DFT results

hexagonal Ca1 Sn1 Zn1 in P6₃/mmc, hexagonal, r²SCAN geometry / r2SCAN + Boltzmann transport with a constant mean free path (remark: this method missed its lab check; the mean Hall coefficient's sign depends on the scattering that is assumed; so anisotropic that a polycrystal's value can lie far from the mean) / low-field ordinary Hall constant at 295 K for a field applied along the a direction (positive if hole-like) -77.1 ×10⁻¹⁰ m³/C / low-field ordinary Hall coefficient R_H at 295 K for B ∥ c -13.2 ×10⁻¹⁰ m³/C / orientationally averaged weak-field ordinary Hall coefficient at 295 K -55.8 ×10⁻¹⁰ m³/C
Y2CoGa8 in P4/mmm, r2SCAN structure / r2SCAN + spin-orbit coupling + Boltzmann transport with a constant relaxation time (remark: the same calculation in r2SCAN missed its lab check on Hall coefficients for a constant mean free path; so anisotropic that a polycrystal's value can lie far from the mean) / low-field ordinary Hall constant at 295 K for a field applied along the a direction (positive if hole-like) -1.73 ×10⁻¹⁰ m³/C / low-field ordinary Hall coefficient R_H at 295 K for B ∥ c -3.49 ×10⁻¹⁰ m³/C / orientationally averaged weak-field ordinary Hall coefficient at 295 K -2.32 ×10⁻¹⁰ m³/C
hexagonal Hf5 Sn4 in P6₃/mcm, hexagonal, r²SCAN geometry / r2SCAN + Boltzmann transport with a constant mean free path (remark: this method missed its lab check; the bands' parts of the mean Hall coefficient nearly cancel, so unequal scattering could change even its sign; so anisotropic that a polycrystal's value can lie far from the mean) / low-field ordinary Hall constant at 295 K for a field applied along the a direction (positive if hole-like) 3.40 ×10⁻¹⁰ m³/C / low-field ordinary Hall coefficient R_H at 295 K for B ∥ c 3.25 ×10⁻¹⁰ m³/C / orientationally averaged weak-field ordinary Hall coefficient at 295 K 3.35 ×10⁻¹⁰ m³/C
hexagonal Au2 Nb1 in P6/mmm, hexagonal, r²SCAN geometry / LAK + Boltzmann transport with a constant mean free path (remark: the same calculation in r2SCAN missed its lab check; the lattice has imaginary phonons at 295 K in one or more functionals; a component's sign depends on the scattering that is assumed; so anisotropic that a polycrystal's value can lie far from the mean) / low-field ordinary Hall constant at 295 K for a field applied along the a direction (positive if hole-like) -0.290 ×10⁻¹⁰ m³/C / low-field ordinary Hall coefficient R_H at 295 K for B ∥ c 14.1 ×10⁻¹⁰ m³/C / orientationally averaged weak-field ordinary Hall coefficient at 295 K 4.51 ×10⁻¹⁰ m³/C
tetragonal Au2 Si2 Y1 in I4/mmm, tetragonal, r²SCAN geometry / HSE06 + Boltzmann transport with a constant relaxation time (remark: the same calculation in r2SCAN missed its lab check on Hall coefficients for a constant mean free path) / low-field ordinary Hall constant at 295 K for a field applied along the a direction (positive if hole-like) 1.82 ×10⁻¹⁰ m³/C / low-field ordinary Hall coefficient R_H at 295 K for B ∥ c 0.490 ×10⁻¹⁰ m³/C / orientationally averaged weak-field ordinary Hall coefficient at 295 K 1.38 ×10⁻¹⁰ m³/C
Lu4Rh7Ge6 in Im-3m, r2SCAN structure / r2SCAN + Boltzmann transport with a constant mean free path (remark: this method missed its lab check; the mean Hall coefficient's sign depends on the scattering that is assumed) / 295 K ordinary Hall coeff. (low field, − for electrons, + for holes) 4.58 ×10⁻¹⁰ m³/C
hexagonal Pd1 Y1 Zn1 in P-62m, hexagonal, r²SCAN geometry / r2SCAN + spin-orbit coupling + Boltzmann transport with a constant relaxation time (remark: the same calculation in r2SCAN missed its lab check on Hall coefficients for a constant mean free path; a component's sign depends on the scattering that is assumed; so anisotropic that a polycrystal's value can lie far from the mean) / low-field ordinary Hall constant at 295 K for a field applied along the a direction (positive if hole-like) -1.71 ×10⁻¹⁰ m³/C / low-field ordinary Hall coefficient R_H at 295 K for B ∥ c -6.86 ×10⁻¹⁰ m³/C / orientationally averaged weak-field ordinary Hall coefficient at 295 K -3.43 ×10⁻¹⁰ m³/C
BaPd2Sb2 in P4/nmm, r2SCAN structure / r2SCAN + Boltzmann transport with a constant relaxation time (remark: this method missed its lab check on Hall coefficients for a constant mean free path; so anisotropic that a polycrystal's value can lie far from the mean) / low-field ordinary Hall constant at 295 K for a field applied along the a direction (positive if hole-like) 0.976 ×10⁻¹⁰ m³/C / low-field ordinary Hall coefficient R_H at 295 K for B ∥ c -1.72 ×10⁻¹⁰ m³/C / orientationally averaged weak-field ordinary Hall coefficient at 295 K 0.077 ×10⁻¹⁰ m³/C
β-IrSn₄, r²SCAN geometry / r2SCAN + Boltzmann transport with a constant relaxation time (remark: this method missed its lab check on Hall coefficients for a constant mean free path) / low-field ordinary Hall constant at 295 K for a field applied along the a direction (positive if hole-like) 7.15 ×10⁻¹⁰ m³/C / low-field ordinary Hall coefficient R_H at 295 K for B ∥ c 7.39 ×10⁻¹⁰ m³/C / orientationally averaged weak-field ordinary Hall coefficient at 295 K 7.23 ×10⁻¹⁰ m³/C
rhombohedral Ca1 Ir3 Si7 in R-3c, rhombohedral, r²SCAN geometry / LAK + Boltzmann transport with a constant relaxation time (remark: the same calculation in r2SCAN missed its lab check on Hall coefficients for a constant mean free path) / low-field ordinary Hall constant at 295 K for a field applied along the a direction (positive if hole-like) 4.54 ×10⁻¹⁰ m³/C / low-field ordinary Hall coefficient R_H at 295 K for B ∥ c 8.20 ×10⁻¹⁰ m³/C / orientationally averaged weak-field ordinary Hall coefficient at 295 K 5.76 ×10⁻¹⁰ m³/C
T′-La₂PdO₄ in I4/mmm, tetragonal, r²SCAN geometry / LAK + Boltzmann transport with a constant relaxation time (remark: the same calculation in r2SCAN missed its lab check on Hall coefficients for a constant mean free path; it has a gap, or nearly one, in some functional, so may be no metal; the mean Hall coefficient's sign depends on the scattering that is assumed; may not be converged; so anisotropic that a polycrystal's value can lie far from the mean; numerically unsure, as it hardly conducts in one direction) / low-field ordinary Hall constant at 295 K for a field applied along the a direction (positive if hole-like) 2.03 ×10⁻¹⁰ m³/C / low-field ordinary Hall coefficient R_H at 295 K for B ∥ c -58.3 ×10⁻¹⁰ m³/C / orientationally averaged weak-field ordinary Hall coefficient at 295 K -18.1 ×10⁻¹⁰ m³/C
LaRu4B4 in P42/n, r2SCAN structure / LAK + Boltzmann transport with a constant mean free path (remark: the same calculation in r2SCAN missed its lab check) / low-field ordinary Hall constant at 295 K for a field applied along the a direction (positive if hole-like) 6.30 ×10⁻¹⁰ m³/C / low-field ordinary Hall coefficient R_H at 295 K for B ∥ c 2.33 ×10⁻¹⁰ m³/C / orientationally averaged weak-field ordinary Hall coefficient at 295 K 4.97 ×10⁻¹⁰ m³/C
Hf4Al3 in P6/mmm, r2SCAN structure / r2SCAN + Boltzmann transport with a constant relaxation time (remark: this method missed its lab check on Hall coefficients for a constant mean free path; the mean Hall coefficient's sign depends on the scattering that is assumed; so anisotropic that a polycrystal's value can lie far from the mean) / low-field ordinary Hall constant at 295 K for a field applied along the a direction (positive if hole-like) 3.36 ×10⁻¹⁰ m³/C / low-field ordinary Hall coefficient R_H at 295 K for B ∥ c -6.71 ×10⁻¹⁰ m³/C / orientationally averaged weak-field ordinary Hall coefficient at 295 K 0.003 ×10⁻¹⁰ m³/C
Y4C5 in Pbam, r2SCAN structure, axes c < a < b / HSE06 + Boltzmann transport with a constant mean free path (remark: the same calculation in r2SCAN missed its lab check) / low-field ordinary Hall constant at 295 K for a field applied along the a direction (positive if hole-like) -2.33 ×10⁻¹⁰ m³/C / ordinary R_H (B ∥ b, B → 0, 295 K) -4.46 ×10⁻¹⁰ m³/C / low-field ordinary Hall coefficient R_H at 295 K for B ∥ c 11.9 ×10⁻¹⁰ m³/C / orientationally averaged weak-field ordinary Hall coefficient at 295 K 1.70 ×10⁻¹⁰ m³/C
C36 TiCr₂ in P6₃/mmc, hexagonal, r²SCAN geometry / PBEsol + Boltzmann transport with a constant mean free path (remark: the same calculation in r2SCAN missed its lab check; the mean Hall coefficient's sign depends on the scattering that is assumed) / low-field ordinary Hall constant at 295 K for a field applied along the a direction (positive if hole-like) -1.96 ×10⁻¹⁰ m³/C / low-field ordinary Hall coefficient R_H at 295 K for B ∥ c 4.37 ×10⁻¹⁰ m³/C / orientationally averaged weak-field ordinary Hall coefficient at 295 K 0.153 ×10⁻¹⁰ m³/C
hexagonal Ca1 Ni2 Zn3 in P6/mmm, hexagonal, r²SCAN geometry / PBEsol + Boltzmann transport with a constant relaxation time (remark: the same calculation in r2SCAN missed its lab check on Hall coefficients for a constant mean free path; may not be converged; so anisotropic that a polycrystal's value can lie far from the mean) / low-field ordinary Hall constant at 295 K for a field applied along the a direction (positive if hole-like) 1.23 ×10⁻¹⁰ m³/C / low-field ordinary Hall coefficient R_H at 295 K for B ∥ c 2.98 ×10⁻¹⁰ m³/C / orientationally averaged weak-field ordinary Hall coefficient at 295 K 1.81 ×10⁻¹⁰ m³/C